Calculated properties

crystal; symmetry; method; remark; highest optical phonon frequency at Γ [cm^-1]
intermetallic Zr₅FePt₂; Pbam, no. 55; PET-OMat-S (machine-learned potential); without LO-TO splitting; 265
Pb5 S1 Te4; C2/m, no. 12; PET-MAD-S 1.6 (machine-learned potential); without LO-TO splitting; 152
TaNi4P2; P42/mnm; GGA-PBEsol; without LO-TO splitting; 441
intermetallic Sc₄ZrPd₅; P4/mmm, no. 123; MACE-MPA-0 (machine-learned potential); without LO-TO splitting; 206
intermetallic SrPdZnSn₂; P4/nmm, no. 129; MACE-MPA-0 (machine-learned potential); without LO-TO splitting; 166
intermetallic Ni₂Cu₂Al₃; R3m, no. 160; GGA-PBEsol; without LO-TO splitting; 372
strontium hafnium telluride Sr₂HfTe₄; Pbam, no. 55; GGA-PBEsol; without LO-TO splitting; 165
S4 Te1 Zn5; I4̄, no. 82; GGA-PBEsol; without LO-TO splitting; 326
La2CoPtO6; P21/c; r²SCAN; without LO-TO splitting; 579
iridium copper oxide IrCuO₄; I4₁md, no. 109; MACE-MPA-0 (machine-learned potential); without LO-TO splitting; 649
Mg4Pt2GaSi; P-6m2; GGA-PBEsol; without LO-TO splitting; 330
CdHg2S3; Imm2; GGA-PBEsol; without LO-TO splitting; 285
intermetallic La₂Au₂Al; P4/mbm, no. 127; SevenNet-l3i5 (machine-learned potential); "doubtful: it relaxed to a cell whose proportions differ from the given one's by over 8%; without LO-TO splitting"; 127
intermetallic Ta₂Nb₅; I4/mmm, no. 139; GGA-PBEsol; without LO-TO splitting; 217
intermetallic HfMo₂Ga₂; P4/mbm, no. 127; PET-MAD-S 1.6 (machine-learned potential); without LO-TO splitting; 302
intermetallic Ru₅Ir; P6̄2m, no. 189; GGA-PBEsol; without LO-TO splitting; 266